Calculated properties

According to PBEsol, TiTa2W3 [P2/m] has a density of states N(E) averaged over approximately EF ± 0.2 eV of 0.972 states/eV per atom.